First-principles data

* the reaction CHC* → CH* + C* on Ru(0001) precovered with 3.9 CO per nm², 1.02 nm² cell: harmonic transition-state theory on r2SCAN+rVV10//rev-vdW-DF2 (remark: the same calculation in rev-vdW-DF2 missed its lab check on clean surfaces' barriers) base-10 logarithm of the forward reaction rate constant in s⁻¹ at 200 °C 1.5, base-10 logarithm of the forward reaction rate constant in s⁻¹ at 300 °C 3.5, base-10 logarithm of the forward reaction rate constant in s⁻¹ at 400 °C 4.9, 300 °C reverse rate constant per site at unit coverages, log10(k/s⁻¹) 1.1
* C2H6* → C2H5* + H* on Mo(321): harmonic transition-state theory on RPBE//rev-vdW-DF2 (remark: the reactant is unbound in this method, so this means little) base-10 logarithm of the forward reaction rate constant in s⁻¹ at 200 °C 6.0, base-10 logarithm of the forward reaction rate constant in s⁻¹ at 300 °C 7.0, base-10 logarithm of the forward reaction rate constant in s⁻¹ at 400 °C 7.7